DFT results

1. Y2BiS (R-3m): r2SCAN+rVV10 imaginary dielectric function ε$_{2}$ (interband only) at 3 eV 12, imaginary dielectric function ε$_{2}$ (interband only) at 5 eV 7.8
2. MnGdCsSe$_{3}$ (Cmcm, no. 63): r2SCAN+rVV10 shear modulus 17.7 GPa, modulus of elasticity in tension 43.5 GPa, Poisson's coefficient ν 0.23, density 5.26 g cm⁻³, bulk modulus under hydrostatic loading 25.8 GPa, universal anisotropy factor A$_{U}$ 1.1
3. Bi$_{2}$In$_{3}$Ca (C2/c, no. 15): r2SCAN+rVV10 worst-axis ρ$_{0λ}$ 31.4 ×10⁻¹⁶ Ω m²
4. AgSrTeBr (R$\bar{3}$m, no. 166): r2SCAN+rVV10 splitting of the top two valence bands 0.00 eV
5. SnAuAgBaSe$_{4}$ (C2, no. 5): HSE06 theoretical bandgap 0.97 eV
6. primitive tetragonal Rh$_{4}$HoB$_{4}$: r2SCAN volume per atom 11.5 Å3/atom
7. Pd5Pt4 (I4/mmm): r2SCAN plasma energy 7.81 eV, root-mean-square Fermi velocity 5.01 ×10⁵ m/s, ρ$_{0}$ × λ 4.71 ×10⁻¹⁶ Ω m², ω$_{p}$,min 7.59 eV, maximum Drude plasma frequency 8.22 eV, resistivity–mean free path product along the best axis 4.08 ×10⁻¹⁶ Ω m²
8. SnTlAsTe$_{3}$ (P2$_{1}$/m, no. 11): r2SCAN+rVV10 Te 5s orbital occupancy per atom 1.8, centroid of the occupied Te 5s PDOS (E$_{F}$ = 0) -11.28 eV, Te 5p orbital occupancy per atom 4.2, centroid of the occupied Te 5p PDOS (E$_{F}$ = 0) -2.83 eV
9. RuCrY$_{2}$O$_{7}$ (Imma, no. 74): r2SCAN+U Y 4d PDOS at E$_{F}$ (states/eV/Y atom) 0.020, Cr 3d PDOS at E$_{F}$ (states/eV/Cr atom) 0.51, Ru 4d PDOS at E$_{F}$ (states/eV/Ru atom) 0.67, O 2p PDOS at E$_{F}$ (states/eV/O atom) 0.076
10. GaFe$_{2}$Sc (Pmma, no. 51): r2SCAN N(E$_{F}$) 0.57 per eV per atom
11. ThSbNSe2 (P4/nmm): r2SCAN+rVV10 volume per atom 23.8 Å3/atom
12. C$_{10}$H$_{8}$BrN (P2$_{1}$/c, no. 14): r2SCAN+rVV10 mean Bader atomic volume of carbon 10.5 Å³, mean Bader atomic volume of hydrogen 5.9 Å³, mean Bader atomic volume of nitrogen 14.8 Å³, mean Bader atomic volume of bromine 34.2 Å³
13. YCrWO6 (P-31c): r2SCAN+U shifted to the HSE06 gap static refractive index n(0) 2.12, optical permittivity ε$_{opt}$ 4.51, 589 nm refractive index 2.19, long-wavelength birefringence 0.093, birefringence at 589 nm 0.102, reciprocal dispersive power 24
14. PtY$_{2}$Si (P2$_{1}$/m, no. 11): r2SCAN imaginary dielectric function ε$_{2}$ (interband only) at 0.5 eV 26, imaginary dielectric function ε$_{2}$ (interband only) at 0.75 eV 24, imaginary dielectric function ε$_{2}$ (interband only) at 1 eV 31, imaginary dielectric function ε$_{2}$ (interband only) at 1.25 eV 34, imaginary dielectric function ε$_{2}$ (interband only) at 1.5 eV 25, imaginary dielectric function ε$_{2}$ (interband only) at 2 eV 18
15. HfLaF$_{7}$ (P2$_{1}$, no. 4): r2SCAN Pugh's ratio B/G 1.87, speed of sound (longitudinal) 3.93 km/s, transverse acoustic velocity 2.19 km/s, Debye-averaged speed of sound 2.44 km/s, Θ$_{D}$ 281 K, κ$_{min}$ 0.69 W m⁻¹ K⁻¹
16. Sn$_{3}$AuP$_{2}$ (I4/mmm, no. 139): r2SCAN bandwidth of hyperbolic dispersion 0.00 eV, mean interband ε″ (800–2500 nm) 48
17. CoAgPO$_{4}$ (I$\bar{4}$, no. 82): r2SCAN+U energy above the hull (EAH) 23 meV/atom, density 4.33 g cm⁻³
18. Ca2PdH6 (I4/mmm): r2SCAN unscreened Drude plasma energy 4.55 eV, lowest principal unscreened plasma frequency 0.73 eV, lowest plasmon energy 2.77 eV, width of the transparency window above the plasmon 0.43 eV, Q$_{LSP}$ (−ε′/ε″) at 633 nm 1.4, percentage of solar radiation absorbed by an opaque slab 43 %
19. BiSc$_{5}$Sb$_{4}$ (Immm, no. 71): r2SCAN+rVV10 C$_{abs}$/V of a small sphere in water (400–700 nm) 12 μm²/μm³, C$_{abs}$/V of a small sphere in water (700–1350 nm) 4.3 μm²/μm³
20. Fe4CoAl (P4/mmm): r2SCAN mean Bader atomic volume of iron 13.0 Å³, mean Bader atomic volume of cobalt 12.2 Å³, mean Bader atomic volume of aluminum 7.1 Å³
21. CsCl-type BeNi: r2SCAN mean Bader atomic volume of nickel 15.4 Å³, mean Bader atomic volume of beryllium 2.0 Å³
22. Pd$_{4}$BaSi$_{4}$ (I4/m, no. 87): r2SCAN absolute value of the nuclear quadrupole coupling constant of palladium 120 MHz, position of the highest-frequency peak in the palladium NQR spectrum 35.6 MHz, V$_{zz}$(Si) -1.85 ×10²¹ V/m², EFG asymmetry (Si) 0.99
23. Ca$_{2}$BiO$_{6}$As (Cmc2$_{1}$, no. 36): r2SCAN rate of change of the band gap with pressure 3.4 meV/GPa, theoretical ∂E$_{g}$/∂(ln V) -0.22 eV, theoretical V(∂E$_{g}$^dir/∂V) -0.49 eV, bulk modulus under hydrostatic loading 66.1 GPa
24. In$_{3}$AgLa (I4mm, no. 107): r2SCAN R(450 nm) 60 %, R(550 nm) 59 %, R(633 nm) 59 %, R(650 nm) 60 %
25. Ga$_{2}$Cu$_{2}$La (I4/mmm, no. 139): r2SCAN real part of the relative permittivity at 633 nm -6.4, optical dielectric constant (imaginary part, 633 nm) 9.2
26. AlBiSr$_{2}$Se$_{5}$ (Cmc2$_{1}$, no. 36): r2SCAN+rVV10 electron effective mass along a 0.20 m_0, m$_{e}$* along c 2.4 m_0, electron mass parallel to the b-axis 4.1 m_0
27. GaGe$_{2}$Si (I$\bar{4}$2d, no. 122): r2SCAN minimum germanium–silicon bond distance d$_{min}$ 2.40 Å, minimum gallium–germanium bond distance d$_{min}$ 2.47 Å
28. Zn$_{4}$Ti$_{3}$Hf (P4/mmm, no. 123): r2SCAN logarithmic volume derivative of the magnetic moment 20.0, bulk modulus under hydrostatic loading 121 GPa
29. TiVWCr (F-43m): r2SCAN imaginary dielectric function ε$_{2}$ (interband only) at 3 eV 23, imaginary dielectric function ε$_{2}$ (interband only) at 5 eV 16
30. ZnCeRbTe$_{3}$ (Cmcm, no. 63): r2SCAN+rVV10 energy above the hull (EAH) 6 meV/atom, energy of cohesion 3.68 eV/atom, density 5.23 g cm⁻³, formation energy with SOC -1.274 eV/atom
31. Al$_{5}$Ag$_{4}$ (Cm, no. 8): r2SCAN N(E$_{F}$) 0.30 per eV per atom
32. Cu4Te2SeS (I-42m): r2SCAN elastic stiffness constant C$_{11}$ 82.4 GPa, elastic stiffness constant C$_{12}$ 68.3 GPa, elastic stiffness constant C$_{13}$ 66.4 GPa, elastic stiffness constant C$_{33}$ 91.4 GPa, elastic stiffness constant C$_{44}$ 22.2 GPa, elastic stiffness constant C$_{66}$ 23.1 GPa